Within hybrid DFT (HSE06), Se on N's site in wurtzite AlN (P63mc) (charge 0, spin 1/2, about Cs symmetry, nucleus: Al with 4 N at 1.90 to 1.92 Å and 1 Al at 2.64 Å, 2.64 Å from the atom with the most spin, mean of 2 alike) is found to have an e²qQ/h of ²⁷Al of 2.23 MHz, a η of 0.23, a ∫(ρ↑ − ρ↓) dV over the atom's Voronoi cell of 0.112 electrons, a net s-electron spin within the atom's projector augmented-wave sphere of 0.002 electrons, a p-projected spin magnetization within the atom's PAW sphere of 0.016 electrons and a d-projected spin magnetization within the atom's PAW sphere of 0.015 electrons. The hydrogen interstitial neighboring a zinc substitutional on aluminum in alpha-Al<sub>2</sub>O<sub>3</sub> (R-3c) (charge +1, spin 1/2, about C1 symmetry, nucleus: Al with 6 O at 1.84 to 1.95 Å, 1.93 Å from the atom with the most spin) was studied in DD-PBE0 on HSE06 geometries (remark: the sign means little, as η is near 1), where its e²qQ/h of ²⁷Al equals 3.91 MHz.